Computed values

Compound & Symmetry & System & Theory & Remark & ΔE$_{sub}$ [eV] \\
\hline
face-centered cubic elemental silver & - & substitutional Au atom (Au$_{\mathrm{Ag}}$), 1 in 27 & DFT (PBE) & doubtful: it includes the strain energy of another functional's geometry & -0.16 \\
YAg$_{2}$ & I4/mmm & Sc substitutional on Y (Sc$_{\mathrm{Y}}$), 1 in 9 & DFT-LDA & - & 0.13 \\
GaAlP$_{2}$ & R3m & As substitutional on P (As$_{\mathrm{P}}$) (next to 3 Al and 1 P), 1 in 14 & MACE-MPA-0 (machine-learned potential) & - & 0.40 \\
TaWS$_{4}$ & P$\bar{6}$m2 & Cl substitutional on S (Cl$_{\mathrm{S}}$) (next to 3 W), 1 in 16 & optB88-vdW & doubtful: it includes the strain energy of another functional's geometry & 0.90 \\
ZnSnPAs & Pmm2 & Cu substitutional on Zn (Cu$_{\mathrm{Zn}}$), 1 in 8 & PBE+D3(BJ) & doubtful: it includes the strain energy of another functional's geometry & 0.88 \\
trirutile-type magnesium tantalate & - & Nb substitutional on Ta (Nb$_{\mathrm{Ta}}$), 1 in 8 & r2SCAN meta-GGA & doubtful: it includes the strain energy of another functional's geometry & 1.39 \\
Ba$_{2}$F$_{2}$BrCl & P4mm & O substitutional on Cl (O$_{\mathrm{Cl}}$), 1 in 4 & MACE-MPA-0+D3(BJ) (machine-learned potential) & - & 2.43 \\
rock-salt tin(II) telluride & Fm$\bar{3}$m & Ga substitutional on Sn (Ga$_{\mathrm{Sn}}$), 1 in 16 & PET-OMat-S (machine-learned potential) & - & 0.12 \\
ZrTi3O8 & C222 & In substituting for Ti (site 1 of 2), 1 in 9 & MACE-MPA-0 (machine-learned potential) & - & 5.55 \\
spinel germanium(IV) nitride & - & O substitutional on N (O$_{\mathrm{N}}$), 1 in 16 & DFT (PBEsol) & - & -1.18 \\
HgZnS2 & P3m1 & Cd substituting for Hg, 1 in 9 & DFT (PBEsol) & - & -0.93 \\
SrAgAs & P6$_{3}$/mmc & Mg substitutional on Ag (Mg$_{\mathrm{Ag}}$), 1 in 8 & DFT (PBE) & doubtful: it includes the strain energy of another functional's geometry & 0.41 \\